Calculated properties

## monoclinic Zn2Al5 (100) surface (C2/m), 14.1 Å thick film
DFT (PBE) results
WF: 4.1 eV

## Zr4TaC5 (I4/mmm), (110) surface, 9.2 Å film
DFT (PBE) results
WF: 3.6 eV

## RuCoAl2 (P4/mmm), (110) surface, 8.2 Å film
DFT (PBE) results
WF: 4.8 eV

## FeB-type TiSi (Pnma), (001) surface, 9.9 Å film
DFT (PBE) results
WF: 4.0 eV

## Ni2MnFe (P4/mmm), (110) surface, 7.4 Å film
DFT (PBE) results
WF: 4.4 eV

## tetragonal SrFe2As2 (101) surface (I4/mmm), 7.5 Å thick film
r2SCAN meta-GGA results
remark: doubtful
WF: 3.5 eV

## orthorhombic ordered PtGe0.5Si0.5 (100) surface (Pmn21), 5.4 Å thick film
DFT-LDA results
WF: 5.0 eV

## frohbergite (FeTe2), (001) surface, 9.7 Å thick film
vdW-DF-cx results
WF: 4.7 eV